Relaxed structures from a DFT study of interstitial N near the interface of SiO2 on Si3N4

They can include metastable forms and reference structures, such as a clean host or a free molecule. Learned potentials proposed many of the starting structures, and made any amorphous part.

A periodic cell (H11N82O75Si97, charge +1), relaxed in r2SCAN:
265
Lattice="11.3 0 0 0 11.3 0 0.0291 0.0511 25.4063" pbc="T T T"
O 6.298 10.148 0.119
Si 6.868 8.628 0.226
N 1.788 6.475 0.318
Si 3.21 9.744 0.287
O 10.499 10.598 0.316
O 8.988 5.906 0.378
N 10.716 7.874 0.413
Si 9.633 2.262 0.678
O 4.978 5.937 0.794
N 4.181 8.376 0.797
O 11.089 2.953 0.923
N 1.67 9.279 0.855
Si 1.156 2.019 1.053
Si 6.113 4.817 1.085
N 3.775 11.16 1.067
N 8.307 3.11 1.286
Si 3.476 3.836 1.311
Si 5.51 10.926 1.261
Si 10.009 6.63 1.399
N 6.271 1.052 1.6
O 2.554 2.549 1.675
N 5.084 3.526 1.721
N 9.265 0.88 1.828
N 6.626 7.976 1.818
Si 1.527 6.142 1.94
Si 10.617 11.134 1.876
N 11.205 5.52 1.991
Si 7.777 1.606 2.067
N 0.673 0.891 2.217
N 2.717 4.976 2.319
N 7.102 5.295 2.435
Si 5.027 8.43 2.354
Si 1.3 9.202 2.551
Si 5.521 2.168 2.707
Si 8.034 3.905 2.794
N 10.979 9.778 2.848
N 5.203 10.069 2.783
Si 7.396 6.94 2.94
N 9.151 7.121 2.896
H 10.268 9.057 2.926
Si 3.753 11.029 2.857
N 1.476 7.554 3.053
N 7.076 2.556 3.41
Si 10.98 4.63 3.441
H 3.63 6.896 3.463
N 2.379 10.194 3.491
N 4.3 1.276 3.602
N 0.878 3.441 3.738
N 9.492 3.863 3.731
N 4.403 7.507 3.681
Si 0.704 1.71 3.818
Si 2.383 4.256 3.83
H 9.713 1.857 4.067
N 10.463 1.302 4.449
Si 9.658 6.732 4.53
N 11.163 6.009 4.639
N 6.834 7.393 4.579
N 2.42 5.687 4.712
Si 1.342 6.935 4.697
N 1.954 1.154 4.896
N 3.436 3.536 4.981
Si 3.525 1.868 5.062
N 8.444 5.561 5.128
Si 5.25 7.231 5.143
Si 1.891 10.727 5.073
H 7.445 2.446 5.2
Si 9.043 4.025 5.448
N 0.326 10.414 5.661
Si 10.282 0.322 5.771
N 9.268 7.791 5.85
Si 3.314 5.005 5.932
Si 7.79 6.855 5.922
N 8.096 2.699 5.958
N 4.867 5.69 6.02
N 1.853 7.724 6.19
N 3.091 10.157 6.204
N 8.925 10.694 6.283
H 10.859 5.008 6.37
H 5.604 10.66 6.389
N 4.232 1.518 6.612
N 5.075 8.293 6.553
N 10.185 4.305 6.657
Si 3.36 8.54 6.763
Si 9.293 9.092 6.894
Si 4.326 11.12 6.915
N 10.733 0.856 7.314
N 2.271 5.204 7.34
Si 5.798 5.304 7.423
N 7.009 6.582 7.408
Si 0.351 10.636 7.362
Si 7.493 2.504 7.543
N 6.087 3.575 7.617
Si 1.827 6.823 7.714
N 7.713 9.187 7.774
Si 8.011 10.92 7.768
N 6.815 0.885 7.913
Si 6.342 8.172 7.852
Si 4.708 2.559 7.966
N 10.757 9.293 7.962
N 1.626 0.188 8.135
Si 10.252 3.806 8.248
N 0.58 3.156 8.292
N 3.168 7.717 8.304
Si 0.528 1.484 8.413
N 8.926 2.734 8.536
Si 1.951 4.081 8.559
N 3.243 3.065 8.698
N 4.237 10.844 8.66
N 4.908 5.576 8.859
N 0.592 6.953 8.937
Si 5.676 0.387 9.21
N 8.868 11.212 9.235
Si 0.236 8.605 9.307
Si 4.319 7.083 9.41
Si 2.603 10.91 9.39
N 5.628 8.214 9.476
Si 9.41 1.503 9.641
N 5.078 1.888 9.619
N 10.236 4.863 9.604
H 5.373 5.086 9.618
N 1.705 9.518 9.874
N 11.099 1.281 9.995
Si 3.482 2.185 10.15
N 1.76 4.849 10.128
H 9.411 4.799 10.184
Si 0.263 5.745 10.195
N 6.455 10.731 10.354
N 2.406 0.944 10.611
Si 8.056 11.228 10.732
N 10.916 8.678 10.909
Si 5.865 9.211 10.869
N 3.909 6.599 11.029
N 8.48 1.62 11.067
H 8.815 7.029 11.099
Si 2.962 5.182 11.281
Si 0.663 0.854 11.391
N 3.581 3.424 11.48
Si 1.186 9.211 11.479
N 11.215 6.236 11.843
Si 10.007 7.528 11.799
O 7.025 8.815 11.974
N 4.476 9.286 11.959
Si 3.79 7.739 12.339
N 0.985 10.68 12.296
N 8.725 10.77 12.275
N 2.053 8.009 12.415
N 3.954 2.832 12.506
Si 9.157 1.171 12.559
N 10.859 1.625 12.651
O 2.305 5.385 12.755
Si 1.197 6.585 12.946
O 5.529 4.762 13.016
Si 7.439 9.995 13.064
N 6.122 11.201 13.176
N 9.682 8.142 13.36
Si 4.641 10.344 13.402
H 10.245 8.963 13.561
O 3.254 11.156 13.625
O 8.215 1.588 13.832
N 4.679 7.127 13.751
Si 4.762 3.609 13.916
Si 6.029 6.048 13.905
O 7.5 6.751 13.864
Si 1.692 10.737 13.852
Si 6.695 1.151 14.238
Si 0.205 1.916 14.201
O 1.39 3.028 14.248
O 5.777 2.457 14.316
O 0.883 6.813 14.526
Si 8.46 7.927 14.534
O 0.888 0.53 14.693
O 1.483 9.385 14.684
N 7.595 9.406 14.679
N 4.883 9.584 14.958
O 3.67 3.848 15.083
O 10.413 2.328 15.304
O 6.17 5.19 15.298
Si 4.518 7.958 15.269
Si 1.524 7.984 15.477
Si 2.242 3.262 15.634
O 6.593 0.42 15.682
Si 6.349 10.104 15.744
O 3.056 7.634 15.841
O 9.107 7.709 15.991
O 5.63 7.395 16.332
O 2.401 1.812 16.373
O 1.444 4.315 16.591
Si 6.286 5.953 16.734
Si 10.265 2 16.884
O 10.42 5.705 16.882
O 0.798 8.164 16.895
O 8.749 1.561 17.133
O 0.054 0.905 17.334
Si 9.255 6.745 17.281
O 6.157 9.823 17.337
O 7.766 6.074 17.367
Si 1.655 0.815 17.476
Si 0.141 4.64 17.541
O 1.946 10.499 17.51
O 5.395 5.072 17.703
O 10.574 3.307 17.76
Si 1.186 9.179 18.122
O 4.611 2.749 18.368
Si 7.946 1.759 18.52
O 7.212 3.206 18.538
O 6.837 0.64 18.679
Si 5.74 3.864 18.716
O 9.62 7.469 18.692
O 11.057 9.649 18.723
Si 5.828 10.712 18.669
O 4.374 0.115 18.777
O 2.224 1.467 18.846
O 0.549 5.183 18.985
Si 3.808 1.586 19.173
O 2.059 8.335 19.214
Si 9.947 8.815 19.563
O 9.016 1.494 19.693
O 8.537 9.563 19.783
O 6.012 9.825 20.013
O 5.713 4.596 20.147
O 3.837 6.541 20.217
Si 2.513 7.448 20.516
Si 0.746 4.978 20.578
O 3.953 2.091 20.698
O 1.854 3.802 20.723
Si 7.373 9.831 20.898
O 1.344 6.427 21.038
Si 4.844 5.589 21.085
O 10.596 8.726 21.058
Si 8.965 0.988 21.231
O 10.661 4.544 21.349
Si 3.144 3.226 21.521
O 7.67 11.32 21.515
O 10.245 0.059 21.564
O 2.913 8.471 21.716
O 8.957 2.401 22.028
O 4.006 4.523 21.982
O 5.818 6.509 21.963
O 7.302 8.693 22.043
Si 10.841 9.962 22.118
O 1.122 10.267 22.334
Si 10.037 3.527 22.49
O 2.657 2.434 22.815
Si 6.822 7.376 22.88
Si 2.194 9.221 22.945
O 11.275 2.64 23.011
O 8.102 6.459 23.282
O 10.13 9.485 23.485
Si 1.402 2.91 23.68
O 9.327 4.29 23.736
O 1.441 4.596 23.733
O 1.275 8.159 23.768
O 3.671 6.542 23.985
O 3.22 9.846 24.045
N 6.11 7.772 24.387
Si 8.327 5.346 24.451
Si 2.531 5.497 24.554
H 9.53 1.807 24.723
O 1.51 1.853 24.907
O 6.904 4.768 25.024
Si 4.692 7.169 25.12
Si 9.957 9.28 25.073
O 3.351 4.236 25.168
O 8.44 8.888 25.338
Si 1.071 7.998 25.358

A periodic cell (H11N82O75Si97, charge +1), relaxed in r2SCAN:
265
Lattice="11.3 0 0 0 11.3 0 0.0291 0.0511 25.4063" pbc="T T T"
O 6.297 10.143 0.103
Si 6.863 8.62 0.204
N 1.794 6.479 0.312
Si 3.209 9.751 0.282
O 10.495 10.59 0.323
O 8.982 5.912 0.374
N 10.716 7.874 0.41
Si 9.646 2.251 0.676
O 4.969 5.941 0.795
N 4.185 8.38 0.779
O 11.102 2.944 0.917
N 1.674 9.281 0.859
Si 1.167 2.008 1.06
Si 6.103 4.821 1.089
N 3.782 11.161 1.069
N 8.317 3.102 1.268
Si 3.478 3.832 1.313
Si 5.517 10.922 1.251
Si 10.015 6.627 1.39
N 6.276 1.049 1.593
O 2.563 2.543 1.685
N 5.086 3.525 1.724
N 9.275 0.878 1.839
N 6.631 7.969 1.8
Si 1.536 6.144 1.936
Si 10.625 11.127 1.883
N 11.213 5.52 1.977
Si 7.784 1.602 2.058
N 0.681 0.885 2.224
N 2.721 4.976 2.317
Si 5.034 8.423 2.339
N 7.109 5.293 2.429
Si 1.315 9.204 2.557
Si 5.529 2.165 2.706
Si 8.044 3.9 2.77
N 5.216 10.06 2.771
Si 7.41 6.94 2.922
N 9.163 7.118 2.889
H 10.283 9.05 2.928
N 10.991 9.774 2.857
Si 3.77 11.027 2.862
N 1.494 7.554 3.048
N 7.087 2.556 3.395
Si 10.993 4.632 3.428
H 3.66 6.871 3.451
N 2.397 10.193 3.496
N 4.322 1.27 3.613
N 0.889 3.445 3.735
N 9.498 3.873 3.709
N 4.425 7.493 3.667
Si 0.72 1.715 3.823
Si 2.396 4.258 3.832
H 9.716 1.81 4.043
N 10.483 1.311 4.46
Si 9.687 6.744 4.522
N 11.186 6.013 4.624
N 6.86 7.376 4.568
N 2.442 5.687 4.713
Si 1.368 6.938 4.695
N 1.975 1.161 4.895
N 3.454 3.538 4.975
Si 3.546 1.873 5.077
N 8.487 5.569 5.148
Si 5.269 7.216 5.132
Si 1.916 10.734 5.077
H 7.445 2.449 5.192
Si 9.059 4.009 5.423
N 0.358 10.427 5.673
Si 10.316 0.33 5.783
N 9.297 7.808 5.837
N 8.102 2.703 5.943
Si 3.336 5.005 5.935
Si 7.821 6.871 5.921
N 4.896 5.683 6.003
N 1.877 7.729 6.181
N 3.11 10.169 6.213
H 10.911 4.969 6.316
N 8.958 10.702 6.279
H 5.602 10.672 6.406
N 5.099 8.289 6.531
N 4.231 1.541 6.642
N 10.225 4.28 6.611
Si 3.382 8.549 6.755
Si 9.338 9.105 6.893
Si 4.33 11.142 6.942
N 10.774 0.871 7.319
N 2.302 5.203 7.346
Si 5.828 5.295 7.413
N 7.036 6.582 7.394
Si 0.402 10.661 7.376
Si 7.51 2.503 7.535
N 6.108 3.569 7.618
Si 1.852 6.829 7.713
Si 6.372 8.167 7.843
N 7.745 9.186 7.759
Si 8.037 10.922 7.757
N 6.844 0.886 7.901
Si 4.721 2.567 8.022
N 10.8 9.313 7.958
N 1.673 0.231 8.155
Si 10.279 3.817 8.222
N 0.608 3.178 8.254
N 3.195 7.729 8.289
Si 0.567 1.512 8.416
N 8.957 2.742 8.509
Si 1.986 4.084 8.585
N 4.264 10.865 8.679
N 3.292 3.092 8.797
N 4.928 5.574 8.825
N 0.629 6.986 8.94
Si 5.714 0.393 9.211
N 8.923 11.22 9.205
Si 0.283 8.638 9.309
Si 4.332 7.062 9.399
N 5.654 8.187 9.449
Si 2.65 10.989 9.431
Si 9.452 1.515 9.616
N 10.246 4.894 9.554
H 5.308 5.029 9.592
N 5.15 1.893 9.654
N 1.748 9.574 9.88
N 11.142 1.32 10
N 1.732 4.831 10.129
H 9.377 4.915 10.068
Si 0.272 5.765 10.181
Si 3.621 2.326 10.327
N 6.516 10.693 10.299
N 2.479 1.04 10.671
Si 8.102 11.223 10.695
Si 5.91 9.181 10.83
N 10.946 8.729 10.902
N 8.507 1.623 11.031
N 3.874 6.556 10.982
H 8.815 7.122 11.097
Si 2.962 5.086 11.277
Si 0.719 0.911 11.403
N 3.861 3.59 11.542
Si 1.217 9.25 11.476
N 11.191 6.281 11.815
Si 10.017 7.594 11.795
O 7.071 8.778 11.936
N 4.496 9.228 11.882
N 8.766 10.776 12.239
Si 3.795 7.687 12.271
N 1.006 10.715 12.296
N 2.072 8.037 12.41
Si 9.173 1.186 12.53
O 5.99 4.906 12.625
N 10.874 1.655 12.666
O 2.248 5.413 12.704
Si 4.971 3.668 12.846
Si 1.182 6.616 12.906
Si 7.487 9.971 13.009
N 6.135 11.101 13.029
Si 4.653 10.275 13.299
O 5.65 2.363 13.424
N 9.719 8.231 13.369
H 10.28 9.062 13.528
O 3.303 11.143 13.561
N 4.729 7.047 13.662
O 8.157 1.602 13.753
Si 6.164 6.061 13.776
Si 1.74 10.747 13.837
O 7.579 6.853 13.881
Si 6.596 1.165 13.956
Si 0.191 1.905 14.234
O 3.843 4.053 14.161
O 1.303 3.087 14.417
O 0.858 6.838 14.488
Si 8.509 8.026 14.567
O 0.971 0.561 14.68
O 1.513 9.414 14.7
N 7.634 9.511 14.672
N 4.902 9.526 14.853
O 6.241 5.157 15.135
N 3.828 3.365 15.24
Si 4.556 7.896 15.175
O 10.348 2.18 15.326
Si 1.548 7.978 15.434
O 6.351 0.571 15.462
Si 6.297 10.215 15.631
O 3.083 7.588 15.738
Si 2.111 3.203 15.833
O 9.109 7.764 16.038
O 5.64 7.343 16.264
O 2.239 1.759 16.544
Si 6.285 5.878 16.591
O 1.429 4.342 16.753
Si 10.187 1.927 16.913
O 10.377 5.693 16.895
O 0.841 8.101 16.871
O 8.66 1.521 17.149
O 6.124 9.951 17.229
O 7.734 6.014 17.293
Si 9.2 6.729 17.278
O 11.231 0.821 17.446
O 5.345 4.979 17.512
Si 1.528 0.735 17.624
Si 0.053 4.632 17.61
O 1.882 10.445 17.58
O 10.521 3.266 17.736
Si 1.14 9.096 18.127
O 4.476 2.742 18.351
Si 7.867 1.765 18.532
O 7.118 3.197 18.495
Si 5.64 3.849 18.624
Si 5.771 10.721 18.625
O 6.757 0.66 18.731
O 9.523 7.401 18.726
O 10.992 9.548 18.686
O 4.308 0.101 18.756
O 2.13 1.381 18.985
O 0.404 5.168 19.067
Si 3.736 1.557 19.194
O 1.991 8.274 19.243
Si 9.884 8.76 19.561
O 8.939 1.538 19.712
O 8.498 9.553 19.755
O 5.973 9.785 19.937
O 5.631 4.638 20.025
O 3.789 6.538 20.232
Si 0.7 4.957 20.64
Si 2.466 7.425 20.553
O 3.948 2.075 20.706
O 1.835 3.797 20.732
Si 7.319 9.808 20.853
Si 4.818 5.579 21.054
O 1.311 6.401 21.096
O 10.543 8.702 21.055
Si 8.908 0.969 21.23
O 10.63 4.508 21.417
Si 3.132 3.213 21.521
O 7.613 11.293 21.488
O 10.195 11.335 21.527
O 2.885 8.47 21.725
O 5.818 6.467 21.938
O 4.018 4.497 21.966
O 7.259 8.667 21.999
O 8.929 2.353 22.077
Si 10.802 9.949 22.099
O 1.084 10.261 22.307
Si 10.009 3.479 22.54
O 2.644 2.422 22.814
Si 6.809 7.351 22.856
Si 2.166 9.236 22.943
O 11.26 2.603 23.052
O 8.092 6.439 23.272
O 10.112 9.491 23.482
Si 1.397 2.89 23.694
O 1.434 4.578 23.741
O 9.302 4.255 23.776
O 1.258 8.173 23.772
O 3.666 6.527 23.974
O 3.194 9.869 24.038
N 6.102 7.762 24.366
Si 8.313 5.34 24.457
Si 2.525 5.487 24.554
H 9.545 1.771 24.731
O 1.532 1.834 24.919
O 6.889 4.771 25.03
Si 4.684 7.163 25.107
Si 9.952 9.277 25.069
O 3.349 4.229 25.17
O 8.436 8.877 25.324
Si 1.072 8.003 25.362

A periodic cell (H11N82O75Si97, charge +1), relaxed in r2SCAN:
265
Lattice="11.3 0 0 0 11.3 0 0.0291 0.0511 25.4063" pbc="T T T"
O 6.3 10.151 0.132
Si 6.869 8.631 0.234
N 1.794 6.475 0.333
Si 3.21 9.741 0.304
O 10.507 10.591 0.317
O 8.998 5.901 0.365
N 10.718 7.87 0.42
Si 9.632 2.257 0.679
O 4.988 5.933 0.788
N 4.183 8.373 0.807
O 11.084 2.95 0.936
N 1.672 9.273 0.873
Si 1.154 2.019 1.049
Si 6.121 4.81 1.075
N 3.773 11.156 1.087
N 8.301 3.101 1.281
Si 3.478 3.834 1.316
Si 5.508 10.92 1.276
Si 10.011 6.62 1.399
N 6.265 1.047 1.614
O 2.556 2.543 1.668
N 5.087 3.521 1.721
N 9.265 0.873 1.825
N 6.627 7.972 1.823
Si 10.621 11.128 1.877
N 11.207 5.51 1.993
Si 1.529 6.135 1.953
Si 7.776 1.6 2.069
N 0.679 0.884 2.214
N 2.72 4.969 2.334
N 7.109 5.29 2.425
Si 5.029 8.421 2.364
Si 1.303 9.193 2.568
Si 5.519 2.166 2.72
Si 8.037 3.899 2.79
N 5.205 10.059 2.797
Si 7.396 6.932 2.941
N 9.153 7.111 2.894
H 10.269 9.055 2.937
N 10.981 9.774 2.857
Si 3.757 11.022 2.879
N 1.478 7.543 3.072
N 7.077 2.554 3.41
Si 10.984 4.612 3.44
H 3.629 6.883 3.459
N 2.385 10.181 3.511
N 4.306 1.269 3.632
N 0.883 3.426 3.741
N 9.495 3.844 3.725
N 4.404 7.488 3.683
Si 0.712 1.696 3.821
Si 2.388 4.243 3.844
H 9.717 1.832 4.062
N 10.469 1.283 4.449
Si 9.661 6.715 4.526
N 11.164 5.991 4.638
N 6.831 7.378 4.581
N 2.417 5.666 4.738
Si 1.342 6.916 4.715
N 1.956 1.139 4.91
N 3.439 3.521 4.994
Si 3.523 1.859 5.098
N 8.444 5.545 5.114
Si 5.246 7.206 5.147
Si 1.894 10.711 5.09
H 7.421 2.45 5.191
Si 9.036 4.008 5.44
N 0.332 10.399 5.677
Si 10.287 0.3 5.769
Si 7.79 6.833 5.918
N 9.272 7.768 5.851
N 8.067 2.698 5.954
Si 3.314 4.982 5.957
N 4.87 5.665 6.024
N 1.852 7.693 6.214
N 3.068 10.139 6.247
H 10.866 4.979 6.347
N 8.926 10.674 6.273
H 5.563 10.668 6.405
N 10.183 4.288 6.642
N 5.067 8.272 6.553
N 4.174 1.525 6.687
Si 3.355 8.514 6.789
Si 9.296 9.073 6.89
Si 4.292 11.122 6.956
N 10.743 0.847 7.308
N 2.294 5.16 7.384
Si 5.795 5.266 7.431
N 7.01 6.546 7.402
Si 0.362 10.634 7.378
Si 7.469 2.486 7.538
N 6.059 3.534 7.649
Si 1.832 6.785 7.738
Si 7.993 10.892 7.745
Si 6.336 8.129 7.842
N 7.704 9.159 7.756
N 6.806 0.863 7.919
N 10.764 9.285 7.962
Si 4.675 2.537 8.08
N 1.634 0.211 8.171
Si 10.251 3.802 8.236
N 0.585 3.16 8.276
N 3.168 7.686 8.327
Si 0.527 1.498 8.4
N 8.924 2.723 8.505
Si 1.96 4.058 8.637
N 4.232 10.833 8.697
N 3.257 3.057 8.895
N 4.905 5.53 8.858
N 0.59 6.942 8.953
Si 5.682 0.366 9.233
N 8.893 11.179 9.189
Si 0.238 8.592 9.302
Si 4.3 7.01 9.436
Si 2.617 10.928 9.419
N 5.625 8.137 9.46
Si 9.398 1.484 9.593
N 10.223 4.851 9.597
H 5.302 4.989 9.62
N 5.112 1.851 9.717
N 1.71 9.531 9.882
N 11.09 1.286 9.976
H 9.361 4.85 10.122
N 1.713 4.817 10.179
Si 0.25 5.728 10.212
N 6.486 10.643 10.299
Si 3.605 2.316 10.433
N 2.413 0.989 10.692
Si 8.071 11.177 10.676
Si 5.894 9.129 10.823
N 10.907 8.683 10.902
N 8.433 1.582 10.994
N 3.858 6.506 11.036
H 8.799 7.043 11.051
Si 0.628 0.891 11.386
Si 2.937 5.026 11.355
Si 1.178 9.194 11.467
N 3.703 3.494 11.714
Si 9.974 7.535 11.781
N 11.173 6.25 11.851
O 7.049 8.743 11.937
N 4.48 9.181 11.901
N 8.738 10.752 12.232
Si 3.763 7.638 12.322
N 0.943 10.681 12.274
N 2.037 8.023 12.434
Si 9.088 1.172 12.496
N 10.782 1.617 12.607
O 2.249 5.418 12.791
O 3.179 1.023 12.871
O 5.608 4.773 12.928
Si 1.154 6.601 12.951
Si 7.477 9.935 13.008
N 6.131 11.087 13.032
Si 4.556 3.551 13.268
N 9.609 8.169 13.332
Si 4.709 10.207 13.29
N 3.205 11.203 13.45
H 10.195 8.97 13.546
O 5.495 2.299 13.63
O 8.091 1.618 13.715
N 4.664 7.082 13.757
Si 6.015 5.98 13.924
O 7.467 6.757 13.905
Si 1.505 10.709 13.871
Si 6.548 1.162 13.986
Si 0.084 1.942 14.154
O 1.228 3.064 14.173
O 0.827 6.845 14.534
Si 8.42 7.94 14.546
O 3.619 3.734 14.625
O 0.769 0.55 14.676
O 1.441 9.387 14.719
N 7.554 9.437 14.661
N 4.814 9.584 14.896
O 10.263 2.31 15.23
O 6.178 5.179 15.332
Si 4.506 7.931 15.252
Si 2.26 3.275 15.424
O 6.395 0.534 15.487
Si 1.499 7.968 15.504
Si 6.285 10.2 15.657
O 3.04 7.638 15.837
O 9.141 7.777 15.975
O 2.425 1.828 16.207
O 5.635 7.429 16.323
O 1.522 4.33 16.462
Si 6.325 5.989 16.724
Si 10.235 2.035 16.826
O 10.502 5.776 16.824
O 0.804 8.198 16.925
O 8.737 1.579 17.141
Si 9.313 6.786 17.248
O 0.071 0.978 17.251
O 7.824 6.115 17.324
O 6.126 9.955 17.252
Si 1.676 0.89 17.37
Si 0.218 4.667 17.43
O 1.944 10.564 17.467
O 10.588 3.371 17.629
O 5.457 5.163 17.761
Si 1.204 9.249 18.122
O 4.665 2.809 18.346
Si 7.959 1.801 18.535
O 7.26 3.264 18.574
Si 5.817 10.78 18.631
O 4.36 0.173 18.748
O 6.823 0.709 18.68
O 2.249 1.588 18.715
Si 5.784 3.922 18.735
O 9.676 7.5 18.666
O 11.075 9.711 18.73
O 0.623 5.153 18.9
Si 3.817 1.661 19.119
O 2.091 8.413 19.21
Si 9.969 8.846 19.551
O 9.042 1.497 19.685
O 8.544 9.57 19.762
O 6.02 9.852 19.944
O 5.722 4.612 20.185
O 3.833 6.565 20.21
Si 0.745 4.992 20.508
Si 2.51 7.479 20.496
O 3.926 2.126 20.658
O 1.843 3.821 20.712
Si 7.365 9.847 20.859
O 1.318 6.456 20.958
Si 4.831 5.614 21.092
O 10.604 8.748 21.05
Si 8.967 0.999 21.226
O 10.654 4.556 21.279
Si 3.131 3.249 21.508
O 7.664 11.335 21.482
O 10.239 0.069 21.584
O 2.898 8.472 21.725
O 8.955 2.419 22.009
O 3.983 4.549 21.98
O 5.796 6.536 21.975
O 7.272 8.716 22.013
Si 10.838 9.969 22.128
Si 10.039 3.556 22.446
O 1.117 10.274 22.354
O 2.653 2.45 22.802
Si 6.812 7.405 22.875
O 11.276 2.674 22.978
Si 2.188 9.222 22.96
O 8.095 6.491 23.275
O 10.123 9.475 23.487
Si 1.396 2.928 23.668
O 9.329 4.326 23.689
O 1.442 4.612 23.735
O 1.272 8.158 23.781
O 3.67 6.549 23.991
O 3.217 9.845 24.06
Si 8.329 5.363 24.43
N 6.107 7.789 24.389
Si 2.533 5.503 24.563
H 9.539 1.817 24.716
O 1.493 1.87 24.896
O 6.913 4.772 25.011
Si 4.695 7.172 25.124
Si 9.958 9.274 25.077
O 3.35 4.239 25.174
O 8.441 8.889 25.347
Si 1.073 7.995 25.372
